Computed values

* the reaction Al(CH3)ClF* → Al(CH3)F* + Cl* on Al/Rh-terminated RhAl(110): optB88-vdW//rev-vdW-DF2 (remark: the same calculation in rev-vdW-DF2 missed its lab check) Ea from the adsorbed reactant 0.19 eV, apparent activation barrier, referenced to the gas-phase reactant -1.73 eV
* the reaction MoCl4* → MoCl3* + Cl* on Mo(110) precovered with 5.3 Cl per nm², 1.12 nm² cell: rev-vdW-DF2 (remark: this method missed its lab check on clean surfaces' barriers; the layer rearranges into a higher form than its reference, and a lower one may exist; it may split as it lands; further bonds break past the saddle) Ea from the adsorbed reactant 0.63 eV
* SiOH* dissociation to OH* + Si* at the (101̄1) surface of ruthenium: RPBE//rev-vdW-DF2 Ea from the adsorbed reactant 1.50 eV
* dissociation of adsorbed Al(C₂H₅)₂I into Al(C₂H₅)₂* and I* on Al-terminated θ-CuAl₂(001): r2SCAN+rVV10//rev-vdW-DF2 (remark: the same calculation in rev-vdW-DF2 missed its lab check) Ea from the adsorbed reactant 0.23 eV, apparent activation barrier, referenced to the gas-phase reactant -1.42 eV
* CHCHCHCHCH* dissociation to CHCHCHCHC* + H* at the (111) surface of rhodium: rev-vdW-DF2 (remark: this method missed its lab check) Ea from the adsorbed reactant 0.33 eV
* reaction NiO(EtCp)* → NiO* + (EtCp)* on Ni(111): rev-vdW-DF2 (remark: this method missed its lab check; the saddle has no imaginary mode on a rigid slab; close to its periodic image, so may depend on the cell's size; DFT didn't follow the whole path) Ea from the adsorbed reactant 0.54 eV
* the reaction H2* → 2 H* on W(110): optB88-vdW//rev-vdW-DF2 (remark: the same calculation in rev-vdW-DF2 missed its lab check) Ea from the adsorbed reactant 0.06 eV, apparent activation barrier, referenced to the gas-phase reactant -0.31 eV
* elementary step CH₂OH* → HCHO* + H* at the Al/Co-terminated (110) surface of CoAl: RPBE//rev-vdW-DF2 Ea from the adsorbed reactant 0.65 eV
* the reaction BH2OC(CH3)(CHC(CH3)(O))* → BHOC(CH3)(CHC(CH3)(O))* + H* on Co(0001): r2SCAN+rVV10//rev-vdW-DF2 (remark: the same calculation in rev-vdW-DF2 missed its lab check) Ea from the adsorbed reactant 0.44 eV, apparent activation barrier, referenced to the gas-phase reactant -1.46 eV
* reaction Ni(CH2CHCH2)(Cp)* → Ni(cyclo[CCHCHCHCH])(CH2CHCH2)* + H* on Al/Ni-terminated NiAl(110) precovered with 0.6 Ni(Cp) per nm², 1.64 nm² cell: r2SCAN+rVV10//rev-vdW-DF2 (remark: the same calculation in rev-vdW-DF2 missed its lab check on clean surfaces' barriers; DFT didn't follow the whole path) Ea from the adsorbed reactant 0.80 eV, reverse activation barrier from the separately adsorbed products 1.81 eV, apparent activation barrier, referenced to the gas-phase reactant 0.03 eV
* elementary step Mo(NH)Br₃* → MoNBr₃* + H* on β-Mo₂N(001) (Mo/N termination): RPBE//rev-vdW-DF2 (remark: the program warned about an electronic state) Ea from the adsorbed reactant 1.01 eV
* CH₃CH(CH₃)NC(CH₃)NC(CH₃)₂O* dissociation to CH₃CH(CH₃)NC(CH₃)NC(CH₃)CH₃* + O* at the (111) surface of copper: RPBE//rev-vdW-DF2 (remark: the top lies below the separated reactants or products) Ea from the adsorbed reactant 0.76 eV
* the reaction HfH* → Hf* + H* on Hf/N-terminated HfN(100): optB88-vdW//rev-vdW-DF2 (remark: the same calculation in rev-vdW-DF2 missed its lab check; the program warned about an electronic state) Ea from the adsorbed reactant 0.92 eV
* SiH₂Cl₂(ads) → SiH₂Cl(ads) + Cl(ads) on Si-terminated PtSi(011) (axes b < a < c): RPBE//rev-vdW-DF2 (remark: the reactant is unbound in this method, so this means little) Ea from the adsorbed reactant 0.67 eV
* F transfer from adsorbed SiHF₃ to the Ni/Si-terminated NiSi(010) surface (unit cell with b < a < c) to give SiHF₂* and F*: RPBE//rev-vdW-DF2 (remark: the saddle has no imaginary mode on a rigid slab; the reactant is unbound in this method, so this means little) Ea from the adsorbed reactant 0.35 eV
* reaction cyclo[C(CCH2)CHCHCHCH]* → cyclo[C(C)CHCHCHCH]* + CH2* on Ni-terminated δ-Ni2Si(100) (axes b < a < c): optB88-vdW//rev-vdW-DF2 (remark: the same calculation in rev-vdW-DF2 missed its lab check) Ea from the adsorbed reactant 1.33 eV, apparent activation barrier, referenced to the gas-phase reactant -1.47 eV
* the reaction SiI3N(C(CH3)(NCH3))(CH3)* → Me-amd* + SiI3* on Si-terminated MnP-type RhSi(011) (axes b < a < c), Me-amd: N,N'-dimethylacetamidinate: optB88-vdW//rev-vdW-DF2 (remark: the same calculation in rev-vdW-DF2 missed its lab check; a lower, chelated state may have been missed; only an estimate, as no saddle converged; a reactant or product has no intact minimum; further bonds break past the saddle) Ea from the adsorbed reactant 0.48 eV
* *Ta(CH₃)₃Cl → *Ta(CH₃)₂Cl + *CH₃ on the Al-terminated (110) facet of Al₃Ta: r2SCAN+rVV10//rev-vdW-DF2 (remark: the same calculation in rev-vdW-DF2 missed its lab check) Ea from the adsorbed reactant 0.72 eV
* reaction TiCp(NH)Cl2* → Ti(HCl)CpNCl* on N/Ti-terminated TiN(100): r2SCAN+rVV10//rev-vdW-DF2 (remark: the same calculation in rev-vdW-DF2 missed its lab check; only an estimate, as no saddle converged; the top lies below the separated reactants or products) Ea from the adsorbed reactant 2.47 eV
* CH₃CH(CH₃)N(a) → CH₃C(CH₃)N(a) + H(a) on the Si-terminated (111) face of NiSi₂: RPBE//rev-vdW-DF2 Ea from the adsorbed reactant 0.43 eV
* NCCN_ad → 2 CN_ad on Ir(211): r2SCAN+rVV10//rev-vdW-DF2 (remark: the same calculation in rev-vdW-DF2 missed its lab check) Ea from the adsorbed reactant 0.50 eV
* SiFN(CH₃)₂(a) → SiN(CH₃)₂(a) + F(a) on the Si-terminated (111) face of CoSi₂: rev-vdW-DF2 (remark: this method missed its lab check) Ea from the adsorbed reactant 0.85 eV
* reaction TiCpCl3* → Ti(cyclo[CCHCHCHCH])Cl3* + H* on Si-terminated C54-TiSi2(111): r2SCAN+rVV10//rev-vdW-DF2 (remark: the same calculation in rev-vdW-DF2 missed its lab check) Ea from the adsorbed reactant 1.02 eV, apparent activation barrier, referenced to the gas-phase reactant 0.43 eV
* elementary step SiCH₃* → CH₃* + Si* on the Si-terminated (110) surface of Mo₃Si: optB88-vdW//rev-vdW-DF2 (remark: the same calculation in rev-vdW-DF2 missed its lab check) Ea from the adsorbed reactant 1.10 eV